Task: estimate the r²SCAN result for Sc2Ir5SiB2 (space group P4/mbm).
Answer: calculated band gap 0.00 eV

Q: What does DD-RSH-CAM with spin-orbit coupling give for GeS2 (space group I-42d)?
A: The calculated band gap is 4.40 eV.
When GeS2 (phase not stated) is measured, the band gap is 3.4 eV.

Q: What does r²SCAN give for CuLi$_3$I$_4$ (space group P$\bar{4}$3m)?
A: The calculated band gap is 3.16 eV.

Task: estimate the GGA-PBE result for GaRh$_2$ (space group I4/mmm).
Answer: calculated band gap 0.00 eV

Q: What does HSE give for BiSn4AsTe4 (space group R-3m)?
A: The calculated band gap is 0.00 eV.

Q: What does r2SCAN+rVV10 give for ThCdBr$_6$ (space group P$\bar{3}$1c)?
A: The calculated band gap is 4.02 eV.

Q: What does HSE give for CuBa$_2$NaO$_3$ (space group P4/mmm)?
A: The calculated band gap is 3.61 eV.

Task: estimate the HSE result for AuCs$_2$O$_2$Br (space group Cmcm).
Answer: calculated band gap 3.23 eV

Q: What does r²SCAN give for Be$_2$CaSi$_2$ (space group I4/mmm) (without spin polarization)?
A: The calculated band gap is 0.00 eV.

Task: estimate the HSE result for strontium tantalum oxynitride (SrTaO$_2$N) (space group Ima2).
Answer: calculated band gap 2.42 eV
In the lab, SrTaO2N (perovskite, I4/mcm) shows an optical gap of 2.1 eV (powder, from absorption onset wavelength, diffuse reflectance).

Task: estimate the GW (G₀W₀@r2SCAN) result for lutetium oxysulfate (Lu$_2$O$_2$(SO$_4$)) (space group C2/c).
Answer: calculated band gap 8.08 eV

Q: What does DD-r2SCANH with spin-orbit coupling give for Y$_3$TlLi$_4$O$_8$ (space group P$\bar{4}$m2)?
A: The calculated band gap is 3.05 eV.

Q: What does HSEsol give for CuSiB$_6$ (space group Pbca)?
A: The calculated band gap is 1.78 eV.

Task: estimate the r²SCAN result for CdPdGd (space group P$\bar{6}$2m).
Answer: calculated band gap 0.00 eV

Q: What does r2SCAN+rVV10 give for AgTeI (space group P41)?
A: The calculated band gap is 0.94 eV.

Q: What does GGA-PBE give for PtBaSi (space group I4$_1$md)?
A: The calculated band gap is 0.00 eV.

Task: estimate the r²SCAN result for ThLiON (space group R$\bar{3}$m).
Answer: calculated band gap 2.40 eV

Task: estimate the DD-r2SCANH with spin-orbit coupling result for K2CuP (space group Cmcm).
Answer: calculated band gap 2.32 eV

Task: estimate the HSE06+D3 result for Hg$_2$Cu$_2$Se$_2$IBr (space group P2$_1$).
Answer: calculated band gap 1.81 eV

Task: estimate the HSE result for Sn$_2$Bi$_2$Te$_5$ (space group P$\bar{3}$m1).
Answer: calculated band gap 0.80 eV

Q: What does HSE give for CaTlF$_3$ (space group P4/nmm)?
A: The calculated band gap is 4.61 eV.

Task: estimate the r2SCAN+rVV10 result for Tl$_2$LiCl$_3$ (space group Cmcm).
Answer: calculated band gap 3.23 eV

Q: What does HSEsol give for alpha-copper indium diselenide?
A: The calculated band gap is 0.80 eV.
Experiment gives it a band gap of 1.0 eV (chalcopyrite, direct).

Task: estimate the r2SCAN+rVV10 result for TlCs$_2$AsCl$_6$ (space group Fm$\bar{3}$m).
Answer: calculated band gap 1.46 eV

Task: estimate the HSE result for K3AgO (space group Pm-3m).
Answer: calculated band gap 1.43 eV

Q: What does r2SCAN+U give for La2ZnNiO5 (space group Ima2)?
A: The calculated band gap is 2.73 eV.

Task: estimate the GGA-PBE result for Pb$_2$La$_4$I (space group I$\bar{4}$2d).
Answer: calculated band gap 0.00 eV

Q: What does r²SCAN give for Pd2InBi2 (space group I4/mmm)?
A: The calculated band gap is 0.00 eV.

Q: What does HSE give for barium selenate (BaSeO$_4$) (space group Cmcm)?
A: The calculated band gap is 6.10 eV.

Task: estimate the GGA-PBE result for MoCrK$_2$O$_2$F$_4$ (space group C2/m).
Answer: calculated band gap 0.51 eV

Q: What does r2SCAN+U give for Na5Cr3F14 (space group P21/c)?
A: The calculated band gap is 3.32 eV.

Q: What does DD-r2SCANH with spin-orbit coupling give for K3AuO (space group Pm-3m)?
A: The calculated band gap is 2.09 eV.